We ran RPBE ΔSCF on r2SCAN+rVV10 geometries on an N atom (bonded to 2 H and C, and to Ir of the surface) of intact adsorbed tBuNH2 on bare Ir(111) (coverage 0.98 per nm²) (remark: its lab check passed, but had no case like this) and found that its N 1s core-level binding energy (CLBE, Fermi-level reference, aligned to one measured peak) is 399.57 eV.
We ran r2SCAN+rVV10 on a single N adatom on Ru(10-10) (remark: this method missed its lab check on barriers; the slab's magnetism may be an artefact) and found that its E_a for hopping along the fast-diffusion direction is 0.659 eV.
We ran r2SCAN-D4//ωB97X-D3(BJ) on the gas-phase complex formed between Ti(CH3)Cl3 and HN(CH3)2 before protolysis releases CH4 and leaves Ti(N(CH3)2)Cl3 (singlet) (remark: not checked against measurements) and found that its enthalpy minus the summed enthalpies of the isolated reactants, all at 298 K is -67.9 kJ/mol.
We ran PBE0-D3(BJ)//ωB97X-D3(BJ) on the encounter complex in the gas-phase protolytic reaction of MoF5 with H2O2 yielding Mo(OOH)F4 and HF (doublet) (remark: not checked against measurements) and found that its enthalpy minus the summed enthalpies of the isolated reactants, all at 298 K is -74.0 kJ/mol.